1. SiHCH3 on Co/Si-terminated CoSi2(110): rev-vdW-DF2 shortest interfacial Si–Co bond, adsorbate Si to surface Co 2.25 Å, shortest bond between an Si atom of the adsorbate and an Si atom of the surface 2.44 Å, shortest interfacial H–Co bond, adsorbate H to surface Co 1.60 Å, C–H bond length in the adsorbate 1.10 Å, C–Si bond length in the adsorbate 1.88 Å, Si–H bond length in the adsorbate 1.76 Å